Task: estimate the B2GP-PLYP-D3(BJ)//ωB97X-D3(BJ) result for the electron-impact fragmentation of SiF(OH)₂ gas into the positive ion SiF(OH)⁺ and the negative ion OH⁻ (remark: not checked against measurements).
Answer: thermochemical onset at 0 K 11.44 eV

Task: estimate the LC-ωPBE-D3(BJ)/SMD//B3LYP-D4 with no outer waters result for the equilibrium [SbCl₅(H₂O)](aq) + Cl⁻(aq) ⇌ [SbCl₆]⁻(aq) + H₂O (remark: the same calculation in ωB97M-V/SMD missed its lab check; the method's mean absolute error on like measurements is 8.8 log units).
Answer: log stability constant (log₁₀ K) at 25 °C 14.8

Task: estimate the HSE06 hybrid DFT result for substitutional tungsten on the hafnium site (W(Hf)) in HfO₄Zr (P2₁, No. 4) (ordered alloy).
Answer: E_ZPL (hole capture, initial charge +1) 3.07 eV, Franck-Condon shift d_FC for capture of a hole by a center of charge +1 0.94 eV, average vibrational quantum for hole capture by a center of charge +1 75 meV, lower bound on the Huang–Rhys factor S for hole capture in charge state +1 12.5, classical activation barrier to radiationless hole capture at a centre of charge +1 1.21 eV and emission peak energy for radiative hole capture in charge state +1 2.13 eV

Q: What does r2SCAN meta-GGA give for the boron-vacancy pair (B(Si)–V(C)) in 4H-CSi (P6₃mc, No. 186) (4H polytype, charge -1, on the C site with 4 Si at 1.88 to 1.90 Å and the Si site with 4 C at 1.88 to 1.89 Å, atom: B with 3 C at 1.63 to 1.64 Å, part of the defect) (remark: the vacancy's electrons may be shared out unevenly)?
A: The ground-state q_Bader(B) is 1.79 e.

Q: What does B2GP-PLYP-D3(BJ)//ωB97X-D3(BJ) give for the gas-phase ion-pair formation e⁻ + SiMe3(tBu) → SiMe2(tBu)⁺ + CH3⁻ + e⁻ (remark: not checked against measurements)?
A: The thermochemical onset at 0 K is 9.91 eV.

Task: estimate the r2SCAN+rVV10 result for the band of the O-H stretch of OH bonded to two Zr (4 modes per cell) at the reacting site before the step O-H* + MoO2Cl2 → O-MoO2Cl* + HCl on hydroxylated monoclinic ZrO2(-111), with 4.5 bridging OH per nm² (1.3 nm² cell).
Answer: avg. bond length (stretching bonds) 0.964 Å and k_∥ (Cartesian, interatomic, along the bond) 48.4 eV/Å²

Task: estimate the DFT-LDA result for polar orthorhombic (Pca21) HfO2 with Co on 9.38% of the cation sites and compensating vacancies on 4.69% of the O sites (stress-free, one quasi-random Hf29Co3O61 cell, uniform polarization reversal through the tetragonal structure) (remark: not checked against measurements).
Answer: polarisation switching barrier 19.1 meV per formula unit and total energy change on polarization reversal with the dopant configuration frozen 1.6 meV per formula unit

Q: What does r2SCAN meta-GGA give for glide by [100] on the (001) slip plane of CoSi₂ (Fm-3m, No. 225) (interplanar spacing 1.33 Å at the slip plane) (remark: not checked against measurements)?
A: The unstable stacking-fault energy, also relaxed sideways is 2030 mJ/m² and the normalized displacement at the GSFE curve maximum, with sideways relaxation also allowed is 0.25.

Task: estimate the transition-state theory on r2SCAN+rVV10 result for HfCl4 adsorbed on a full inhibitor layer of pyridine (bound by pyridine → C5H4N* + ½ H2; 4.6 per nm²) on bare Mo(110) (1.54 nm² cell, gas at 10 Pa) (remark: not checked against measurements; with estimated vibrations).
Answer: log10(equilibrium coverage) of the molecularly adsorbed species at 250 °C, as a fraction of sites and with reactions neglected -9.4

Task: estimate the rev-vdW-DF2//r2SCAN+rVV10 result for the reaction AlH3* → Al vacancy + AlH3(g) at a top Al atom (originally bonded to 4 F and 2 O) on amorphous AlOF model (with surface reconstruction, 1.39 nm² surface cell) (remark: not checked against measurements; a state may be metastable; one site of one small amorphous model).
Answer: energy change on desorption of the etch product 2.61 eV

Q: What does HSE06 hybrid DFT give for W-site Si in free-standing 2H-WSe₂ single layer (remark: the spin is unsure; such sites, shapes and spins missed their lab check)?
A: The net magnetic moment from spin at q = 0 is 2 μB.

Q: What does GGA-PBEsol give for randomly distributed substitutional Ti on Si sites in SiTi (Pnma, No. 62) (concentration 12% on the silicon sublattice, 6.2 per 100 sites overall) (remark: run without spin, though such a defect may be magnetic)?
A: The Fermi-level DOS per atom is 0.63 states/(eV atom).

Q: What does r2SCAN meta-GGA give for the Br–vacancy complex in Rh (Fm-3m, No. 225) (Br neighboring 12 Rh, incl. vacancy formation, μ_Br from Br₂(g)) (remark: not checked against measurements)?
A: The solution energy E_sol excluding zero-point energy is 2.89 eV and the heat of solution with zero-point correction is 2.89 eV.

Task: estimate the r2SCAN meta-GGA result for an O atom (bonded to 1 In, 2 Ga and 1 Zn at 1.90 to 2.18 Å) in a-InGaZnO₄ cooled at a rate of 3 × 10¹² K/s (melt-quench model no. 1, without defects) (remark: such values missed their lab check; a learned potential made the glass).
Answer: ¹⁷O quadrupolar coupling constant C_Q -2.49 MHz and EFG tensor asymmetry 0.71

Task: estimate the r2SCAN+rVV10//rev-vdW-DF2 result for H abstraction from HCOOH* by Me-amd* yielding HCOO* and HMe-amd* on the (0001) surface of ruthenium (HMe-amd: N,N'-dimethylacetamidine, Me-amd: N,N'-dimethylacetamidinate) (remark: not checked against measurements).
Answer: reaction energy at infinite separation of the adsorbed species -0.82 eV

Task: estimate the r2SCAN meta-GGA result for Co at the coincidence interface of Rh(111) with β-Si3N4(0001) (substituting on the most open Rh site, one solute atom per 1.56 nm², matched at 25:3 surface cells, rotated by 30°, Si3N4 strained by 2% and 2%) (remark: not checked against measurements; an idealized interface, with no sites tried inside the Si3N4).
Answer: solute segregation energy, referenced to a substitutional site in bulk Rh (negative values favour segregation) -0.26 eV

Task: estimate the RPBE on rescaled rev-vdW-DF2 geometries result for Si substituting for one Al atom at a depth of 4.7 Å in Al-terminated θ-CuAl₂(001) (remark: the same calculation in rev-vdW-DF2 missed its lab check on pure metals).
Answer: energy to replace one aluminum atom with silicon using the elemental solids as reservoirs 0.54 eV

Task: estimate the HSE06 hybrid DFT result for wurtzite ZnO containing 33.3 at.% beryllium relative to total cations (zero stress, one Zn₃₂Be₁₆O₄₈ special quasirandom structure (SQS)) (remark: not checked against measurements).
Answer: cell parameter a 3.064 Å and c-axis length 4.948 Å

Q: What does r2SCAN+rVV10 give for α-PbO₂-structured TiO₂ with 2 Y replacing Ti and 1 vacant O site for every 16 formula units (fully optimized lattice, most stable atomic arrangement found) (remark: this method missed its lab check; the rutile cell is partly reconstructed; the rutile cell can't hold a distortion that may lower it; the α-PbO2-type cell is partly reconstructed; these methods wrongly put other TiO2 phases below rutile; the α-PbO2-type cell's phonons weren't tested)?
A: The total energy referenced to the rutile polymorph is -57.8 meV per formula unit.

Task: estimate the scalar-relativistic ωB97M-V result for a two-atom system of uncharged Ca and Fe in free space (zero of energy at infinitely separated atoms, lowest electronic state obtained) (remark: not checked against measurements).
Answer: potential energy of interaction with the atoms 1.1 Å apart 37.86 eV, potential energy of interaction with the atoms 1.2 Å apart 23.65 eV, potential energy of interaction with the atoms 1.3 Å apart 14.84 eV, potential energy of interaction with the atoms 1.4 Å apart 9.380 eV, potential energy of interaction with the atoms 1.5 Å apart 5.979 eV and potential energy of interaction with the atoms 1.6 Å apart 4.065 eV

Q: What does DD-r2SCAN give for the fluorine-vacancy pair (F(O)–V(Ga)) in monoclinic Ga₂O₃ (lowest-energy configuration for each charge state) (remark: the supercell may bias an open shell's anisotropy; not checked against measurements)?
A: The lowest diagonal component of the elastic dipole tensor in its principal axes, for charge state -1 and a Fermi level at the valence band edge (positive if it swells the crystal) is -12.6 eV, the median eigenvalue of P_ij for q = -1 and E_F = E_v (positive = lattice expansion) is -3.6 eV and the maximum eigenvalue of the elastic dipole tensor P_ij for q = -1 and E_F = E_VBM (positive = expansive) is 3.1 eV.

Task: estimate the r2SCAN+rVV10//rev-vdW-DF2 result for the reaction C2H5* → C2H4* + H* on Si-terminated ZrSi2(021) (axes c < a < b) (remark: not checked against measurements).
Answer: reaction energy at infinite separation of the adsorbed species 0.21 eV

Task: estimate the transition-state theory on optB88-vdW//r2SCAN+rVV10 (no better than guessing on published processes) result for the initial uptake of tricarbonyl(trimethylenemethane)ruthenium after the inhibitor aniline (100 Pa; a layer with a one-molecule gap in each cell wherever it stays) on bare ruthenium (0001) substrate compared with a beta-Si₃N₄ (0001) substrate exposing 6.0 OH and 6.0 NH sites per nm² (p_precursor = 10 Pa) (remark: r2SCAN+rVV10 missed its lab check on sticking probabilities; first steps on ideal surfaces, not a film's selectivity; the limits are for a further step that takes 1 s or no time; the slab has a lower form; this approach missed its lab check on selectivity; uptake on Ru(0001) may be too high; uptake on hydroxylated Si3N4 may be too low).
Answer: lower limit of log10(uptake rate on Ru(0001) / uptake rate on hydroxylated Si₃N₄) at 250 °C 11.2, lower limit of log10(uptake rate on Ru(0001) / uptake rate on hydroxylated Si₃N₄) at 350 °C 10.2, upper limit of lg of the ratio of uptake rates, Ru(0001) over hydroxylated Si₃N₄, at 250 °C 12.5 and upper limit of lg of the ratio of uptake rates, Ru(0001) over hydroxylated Si₃N₄, at 350 °C 12.3

Q: What does r2SCAN on HSE06 geometries give for substitutional sodium on the gallium site (Na(Ga)) in GaN (charge state 0, S = 1, approximately Cs symmetry)?
A: The summed spin population Σρ(Ga) is -0.05 electrons, the summed spin population Σρ(N) is 2.01 electrons and the summed spin population Σρ(Na) is 0.04 electrons.

Task: estimate the r2SCAN+rVV10 result for the reaction O-H* + MoO2Cl2 → O-MoO2Cl* + HCl at a full inhibitor layer of CF3COOH (bound by CF3COOH + OH* → C2O2F3* + H2O; 3.4 per nm²) on a-SiO₂ with an OH site density of 4.1 sites/nm² (in-plane cell area 1.45 nm²) (remark: one patch of a glass that a learned potential made; the slab has a lower form).
Answer: d_TS(H–Cl), reacting atoms 1.42 Å, d_TS(Mo–O), reacting atoms 2.14 Å, d_TS(O–H), reacting atoms 1.40 Å and d_TS(Mo–Cl), reacting atoms 2.73 Å

Q: What does RPBE//rev-vdW-DF2 give for an adlayer of NH on the Al termination of Al₃Ti(110) (slab cell with a surface area of 1.4 nm²) (remark: not checked against measurements)?
A: The ΔE_f per adsorbate at 0.7 nm^-2 vs. NH₃(g) and H₂(g), mean is -0.58 eV, the ΔE_f per adsorbate at 2.1 nm^-2 vs. NH₃(g) and H₂(g), mean is -0.62 eV, the ΔE_f per adsorbate at 4.3 nm^-2 vs. NH₃(g) and H₂(g), mean is -0.51 eV and the ΔE_f per adsorbate at 12.9 nm^-2 vs. NH₃(g) and H₂(g), mean is -0.30 eV.

Q: What does r2SCAN+rVV10 give for (Zn, Si)-codoped w-GaN with Zn on 25% and Si on 25% of cation sites (zero stress, one Ga₂₄Zn₁₂Si₁₂N₄₈ special quasirandom structure (SQS))?
A: The mass density ρ is 5.534 g/cm³, the effective polar phonon frequency for E ⊥ c is 553 cm⁻¹ and the effective polar phonon frequency parallel to c is 546 cm⁻¹.

Task: estimate the scalar-relativistic r2SCAN result for an isolated pair of neutral Tc and Ta atoms (lowest electronic state found, spin-unrestricted).
Answer: S² expectation value at an internuclear distance of 0.8 Å 0.79, S² expectation value at an internuclear distance of 0.9 Å 0.53, S² expectation value at an internuclear distance of 1 Å 0.45, S² expectation value at an internuclear distance of 1.1 Å 0.46, S² expectation value at an internuclear distance of 1.2 Å 0.48 and S² expectation value at an internuclear distance of 1.3 Å 0.44

Q: What does harmonic transition-state theory on rev-vdW-DF2 give for the reaction Ti(NH3)Cp2* → TiCp2* + NH3* on N/Ti-terminated TiN(100) (remark: this method missed its lab check on barriers; the barrier may be far too high, as the path may not begin at the reactant's lowest pose)?
A: The log10 k_fwd (s⁻¹) at 200 °C is 5.0, the log10 k_fwd (s⁻¹) at 300 °C is 6.6, the log10 k_fwd (s⁻¹) at 400 °C is 7.7 and the log10 of the reverse rate constant in s⁻¹ at 300 °C, per site at unit coverages is 5.1.

Q: What does r2SCAN meta-GGA give for an In atom (bonded to 5 O and 1 H; to 5 O without the defect; 2.03 Å from the defect) at interstitial H (charge -1; as H on metal; nearest metals In at 1.8 Å, In at 2.0 Å, In at 2.5 Å, In at 3.3 Å and In at 3.7 Å) in amorphous In2O3 (remark: not checked against measurements; a learned potential made the glass; usually not the lowest form at this charge; without the cell's charged background, about 0.2 eV higher per unit of positive charge; with the core hole its sign may differ)?
A: The initial-state In 1s core-level binding energy shift relative to the In average in the defect-free film is -0.24 eV and the change in the atom's initial-state In 1s binding energy on introducing the defect is -0.35 eV.

Task: estimate the DD-RSH-CAM result for Ti on Hf's site in monoclinic HfO2 (P21/c) (remark: this charge state isn't settled).
Answer: r_min(Ti–O), charge state q = +2 1.89 Å, titanium displacement from the lattice site in the +2 charge state 0.26 Å, r_min(Ti–O), charge state q = 0 1.87 Å, titanium displacement from the lattice site in the 0 charge state 0.10 Å, r_min(Ti–O), charge state q = -1 2.02 Å and titanium displacement from the lattice site in the -1 charge state 0.06 Å

Q: What does DD-PBE0 give for H_i in a-In-Ga-Zn-O (In:Ga:Zn = 5:1:3) (S5 (168-atom structural model)) (remark: a learned potential made the glass; not checked against measurements)?
A: The (+1/-1) CTL below the CBM (minimum-energy site for each charge, hydridic H only at -1) is -1.03 eV and the CTL (+1/-1) depth from the CBM, most stable site at each charge is -0.70 eV.